| Compound | Space group | System | Theory | Remark | Result |
|---|---|---|---|---|---|
| PbGaIO6 | P312 | - | GGA-PBEsol | - | average electron effective mass 0.48 m_0 |
| antiperovskite ZnNi3C | - | -0.8% (001) biaxial strain | r²SCAN | without LO-TO splitting | maximum zone-center phonon frequency (no LO-TO splitting) 632 cm^-1 |
| SnNbS4 | P2/m | - | GGA-PBEsol | - | density of states within about 0.4 eV of the Fermi energy 0.369 states/eV per atom |
| Bi2Au2K2RbCs | Pm | - | GGA-PBEsol | doubtful | ε∞ (isotropic average) 8.888; polarization-averaged long-wavelength refractive index 2.981 |
| Ru2LaGeP | I4mm | constrained to the SrRu2GeP lattice | SCAN | - | density of states within about 0.2 eV of the Fermi energy 0.432 states/eV per atom |
| Al2ZnHf | P4/mmm | - | DFT-LDA | - | atomic volume 15.8 Å³ per atom |
| Pd2LaSbAs | Cmcm | - | r²SCAN | - | atomic volume 21.4 Å³ per atom |
| Ti2SiC | P4/mmm | - | GGA-PBEsol | - | compression modulus 166 GPa |
| PdMgTe | F-43m | - | GGA-PBEsol | - | lowest ω_opt(Γ) (< 0 if imaginary) 123.9 cm^-1 |
| Ba2SrCaSe4 | P2/m | - | r²SCAN | - | E_f -2.34 eV atom⁻¹ |
| Cd4Br3Cl5 | Pm | - | DFT-LDA | doubtful | hole eff. mass (directional harmonic avg.) 1.147 m_0 |
| Al3InSb2P2 | P3m1 | uniaxial strain ε = +1% along [1-100] | GGA-PBEsol | - | energy relative to the unstrained structure 0.701 meV per atom; axial stress under uniaxial loading (tensile positive) 0.871 GPa |
| HfZrV2Ge2 | I4mm | on the lattice of HfZrNb2Ge2 | HISS | - | density of states within about 0.2 eV of the Fermi energy 0.413 states/eV per atom |
| KAu2PSe4 | I222 | at 1.5 GPa | GGA-PBEsol | - | atomic volume 25.1 Å³ per atom |
| Al5N4Sb | I-4m2 | - | DFT-LDA | - | E_f -1.21 eV atom⁻¹ |
| SnLiCsBr4Cl2 | C2 | - | HSE | - | computed energy band gap 3.38 eV |